Calculated properties

When Al(CH3)2Cl adsorbed on Al-terminated Al3Ti(110) precovered with 17.1 Al per nm² (1.4 nm² cell) is calculated with optB88-vdW//rev-vdW-DF2 (remark: the same calculation in rev-vdW-DF2 missed its lab check on clean surfaces; an adsorbate has partly split; an adsorbed state may be short-lived), the adsorption energy relative to that on the clean surface (positive = destabilized) is -0.01 eV.
When aluminum nitride (AlN) (space group F-43m, No. 216) (sheared along [1-10] on (111), cell otherwise free to relax) is calculated with PBEsol, the shear stress based on instantaneous area at a shear strain γ of 21% is 11.0 GPa, the shear stress based on instantaneous area at a shear strain γ of 24.5% is 11.7 GPa, the shear stress based on instantaneous area at a shear strain γ of 28% is 12.1 GPa, the shear stress based on instantaneous area at a shear strain γ of 31.5% is 12.0 GPa and the shear stress based on instantaneous area at a shear strain γ of 35% is 10.3 GPa.
We ran LAK on r²SCAN geometries on an O atom (bonded to 3 Ga; 3.56 Å from the defect) at an O vacancy with one H 2.9 Å away (charge -1; as H on metal; the missing O was bonded to 4 Ga; the metals nearest to the vacant site are Ga at 1.4 Å, Ga at 1.5 Å, Ga at 2.4 Å, Ga at 3.5 Å and Ga at 3.8 Å) in amorphous InGaO_x (In/Ga = 1/5) (remark: such values missed their lab check; a learned potential made the glass; metals trap two of the electrons, and in HSE06 such forms are almost never as stable as charge +1) and found that its ¹⁷O C_Q is 3.09 MHz.
When Cl on O's site in amorphous In-Ga-Zn oxide (In:Ga:Zn = 5:1:3) is calculated with DD-PBE0 (remark: a learned potential made the glass; not checked against measurements; a lower hop is often missed; one hop doesn't show how mobile it is), the standard deviation across sites of the lowest single-hop activation energy of Cl, charge +1 is 0.71 eV.
We ran HISS on a Ge vacancy near the pseudomorphic Si0.5Ge0.5/Si(001) interface (2.1 Å into the Si0.5Ge0.5 from interface 1, at a site bonded to 4 Si, Fermi level at the VBM of Si0.5Ge0.5, against Ge) (remark: one site in one model; a nearby site is lower; a lower state of another sort isn't counted; not converged with the cell's size; not checked against measurements) and found that its formation energy (q = -2) is 5.47 eV.
When the Ga vacancy at the As core of the Lomer dislocation in gallium(III) arsenide (GaAs) (space group F-43m, No. 216) (Burgers vector 1/2⟨110⟩, line along ⟨110⟩, glide plane (001), core structure: 5/7 ring, one defect per 16.0 Å of line) is calculated with r2SCAN (remark: not checked against measurements; the crystal between the cell's cores is strongly sheared), the charge transition level ε(+1/-1) in the bulk, relative to the VBM is 0.19 eV, the charge transition level ε(-1/-2) in the bulk, relative to the VBM is 0.30 eV and the charge transition level ε(-2/-3) in the bulk, relative to the VBM is 0.53 eV.
We ran optB88-vdW on rev-vdW-DF2 geometries on an ordered monolayer of the amine C12H27N (R-NH2 → RNH2*, R = dodecyl) on adsorbate-free Ti(0001) surface (4.49 molecules/nm², 1 per cell) (remark: this kind of calculation missed its lab check; r2SCAN+rVV10's magnetism here may be an artefact; such changes were mostly too negative; noisy by about 0.05 eV; without spin, though the layer may be magnetic) and found that its work function shift ΔΦ on coating is -2.67 eV.
When a freestanding 0.71 nm thick membrane with (111) surface orientation, made of scandium trialuminide (Al3Sc) (space group Pm-3m, No. 221) (slab of 3 atomic layers, ordered N adlayer (3.5 atoms/nm²) on the top surface, 300 K, transport along [10-1]) is calculated with RPBE on rescaled r²SCAN geometries (remark: not checked against measurements), the ballistic conductance per unit width at E − EF = +0.2 eV is 3.12 G₀/nm.
When CH3CHCH2 adsorbed on θ-CuAl2(101) (Al/Cu-terminated) is calculated with optB88-vdW//rev-vdW-DF2 (remark: the same calculation in rev-vdW-DF2 missed its lab check), the adsorption energy (negative values indicate binding) is -0.47 eV and the formation energy (reference species: CH4(g), H2(g)) is 2.33 eV.
When an ordered monolayer of the phosphonic acid C10H6F17O3P (R-PO(OH)2 → RPO3* + H2, R = 1H,1H,2H,2H-perfluorodecyl) on pristine (110) face of NiAl (3.46 molecules/nm², 2 per cell) is calculated with rev-vdW-DF2 (remark: this kind of calculation missed its lab check), the coating thickness t (highest atom of the surface before coating to highest atom of the monolayer, H ignored) is 14.5 Å.
We ran CCSD(T)//ωB97X-D3(BJ) on gaseous BCl3(py) (name: trichloro(pyridine)boron) (remark: not checked against measurements) and found that its vertical IP is 10.15 eV, its adiabatic ionisation potential (AIP) is 9.57 eV, its EA (vertical) is 0.88 eV, its EA_ad is 1.34 eV and its E(neutral) − E(anion) at the anion's equilibrium geometry is 1.55 eV.
We ran RPBE on r²SCAN geometries on one impact of a neutral 5 eV O atom on rearranged form of amorphous Si3N4 with F and NH (incident along the normal, aimed at a point 0.1 Å from the highest Si atom, on a line that passes 0.69 Å from F 0.6 Å above the top and 0.10 Å from Si 0.8 Å below the top, slab at 0 K, at the moment of the greatest force on the projectile) (remark: not checked against measurements; one trajectory, not a mean; a learned potential made the glass) and found that its potential energy with respect to the substrate at rest and the projectile at infinite separation is 2.34 eV.
We ran RPBE on interstitial hydrogen (H) at the coincident interface between N-terminated wurtzite AlN(000-1) and Al3Sc(111) (areal solute density 1/1.16 nm⁻², commensurate 4:13 surface cells, θ = 13.9°, ε(AlN) = 3.2%, 3.2%) (remark: the same calculation in r2SCAN missed its lab check; an idealized interface, with no sites tried inside the AlN; on the faces it's nearly two separate defects; the conductor would break within itself first; the fracture surfaces are metastable) and found that its ΔW_sep per solute atom (Rice-Wang), solute on the Al3Sc fracture surface, negative for embrittlement is -0.39 eV.
We ran RPBE on r²SCAN geometries on diffusion of interstitial Rh in Ta4N3 (space group I4/mmm, No. 139) (vacancy-ordered rock-salt structure) (remark: not checked against measurements) and found that its activation energy for migration within the (001) plane is 2.93 eV, its upper bound on the migration barrier for three-dimensional diffusion is 3.91 eV and its highest saddle-point energy along the Rh diffusion path relative to bulk Rh is 7.35 eV.
When HF(ads) → F(ads) + H(ads) on Mo3Si(110) (Si termination) with 17.7 F nm⁻² preadsorbed (A = 1.35 nm²) is calculated with harmonic transition-state theory on RPBE//rev-vdW-DF2 (remark: the barrier may be too high, as the path starts above the reactants' lowest state; the surface itself rearranges; the layer rearranges into a higher form than its reference, and a lower one may exist), the log10 of the reactive sticking coefficient at 300 °C, neglecting site blocking by the layer is -23.8.
We ran transition-state theory on rev-vdW-DF2//r²SCAN+rVV10 on the reaction H* + H* → H2(g) (recombinative desorption) at the two atoms of one dimer (Si-H and Si-H) on H-covered 3C-SiC(001)(2×1) (surface supercell of 1.52 nm²) (remark: r2SCAN+rVV10 missed its lab check on barriers; a higher saddle may lie on the way; other bonds change too) and found that its log₁₀ of the first-order rate constant for barrier crossing at 1100 °C, in s⁻¹ is 1.8, its log₁₀ of the first-order rate constant for barrier crossing at 1350 °C, in s⁻¹ is 3.7 and its log₁₀ of the first-order rate constant for barrier crossing at 1600 °C, in s⁻¹ is 5.1.